Calculated properties

| Formula | Symmetry | Case | Method | Remark | Result | expt. |
|---|---|---|---|---|---|---|
| Ba2O6ReYb | Fm-3m | neutral oxygen-site vacancy, 40-site supercell, all Δμ = 0 relative to the elemental phases | HSE06 hybrid DFT | doubtful: it includes the strain energy of another functional's geometry | ΔE_f 5.7 eV | - |
| (110)-oriented CuTi4Zn surface | P4/mmm | 10.3 Å thick film | HSE06 hybrid DFT | doubtful: it includes the strain energy of another functional's geometry | surface energy γ 2.2 J m-2 | - |
| Rh3AuZn4 | Pmmm | Al substituting for Zn (next to 4 Au and 4 Rh), 1 in 16 | GGA-PBEsol | - | density of states within about 0.4 eV of the Fermi energy 0.321 states/eV per atom | - |
| Ag13In2 | P-1 | - | PET-OMAD-S (machine-learned potential) | - | cell volume per atom 17 Å³/atom | - |
| (001)-oriented Ga2Ge4Ir4Sr surface | I-42m | 4.5 Å thick film | r2SCAN meta-GGA | - | work function Φ 4.9 eV | - |
| FeCoNi4 | Pmm2 | - | SOGGA | - | net magnetization 1.1 μ_B/atom | - |
| VRu3 | P63/mmc | (10-10) surface, 9.3 Å film | GGA-PBEsol | - | surface energy γ 2.7 J m-2 | - |
| Au5Cu2 | C2/c | (110) surface, 8.9 Å film | GGA-PBEsol | - | surface energy γ 1.2 J m-2 | - |
| Co6AgCu | C2/m | neutral Ag vacancy, 32-atom cell | vdW-DF-C09 | - | density of states within about 0.4 eV of the Fermi energy 1.231 states/eV per atom; spin polarisation of the electronic states near the Fermi level -71.25 %; M_tot per cell 39.89 Bohr magnetons; largest on-site spin moment 1.680 Bohr magnetons | - |
| TeTi | P4/nmm | two-dimensional crystal, layer number N = 1 | r2SCAN+D3(BJ) | - | work function Φ 3.8 eV | - |
| (11-20)-oriented BaBeHP surface | P3m1 | 9.9 Å thick film | r2SCAN meta-GGA | - | electron affinity (EA) 2.1 eV | - |
| GaRu4 | I4/m | - | PBEsol+DMFT | - | maximum dynamically screened moment of a d shell in the paramagnetic state 0.204 Bohr magnetons; max. instantaneous d moment 1.584 Bohr magnetons; quasiparticle mass enhancement 1.269 | - |
| CCoCr2 | Pnma | - | MACE-MPA-0 (machine-learned potential) | - | enthalpy of formation -0.1 eV per atom | - |
| (10-10)-oriented AlBa2Pt2 surface | R-3m | 3.8 Å thick film | SCAN+rVV10 | doubtful: the cells may differ in a second way, such as a distortion that only some of them made, so their differences needn't come from the stated change | density of states within about 0.2 eV of the Fermi energy 0.572 states/eV per atom | - |
| (110)-oriented Au3Bi2In2 surface | C2/m | 8.1 Å thick film | mBEEF | doubtful: the cells may differ in a second way, such as a distortion that only some of them made, so their differences needn't come from the stated change | work function Φ 4.3 eV | - |
| beta-Sr2SiO4 | P21/c | - | DFT-LDA | doubtful: it includes the strain energy of another functional's geometry | enthalpy of formation -3.4 eV per atom | formation enthalpy = -3.448 eV/atom (monoclinic) |